Computed values

PBEsol + a Boltzmann size-effect model predicts that C14 YOs2 (P6_3/mmc, hexagonal) ((10-10) top surface, current along [-12-10], single crystal with fully diffuse surfaces) (remark: not checked against measurements; its bulk resistivity comes from a calculation that missed its lab check; the phonons aren't converged; the lattice has imaginary phonons at 295 K in one or more functionals; the mean free path is too short for Boltzmann transport to be reliable) has an electrical resistivity at T = 295 K for a square cross-section interconnect line with 5 nm width of 109 micro-ohm cm, an electrical resistivity at T = 295 K for a square cross-section interconnect line with 10 nm width of 97.3 micro-ohm cm and an electrical resistivity at T = 295 K for a square cross-section interconnect line with 20 nm width of 91.7 micro-ohm cm.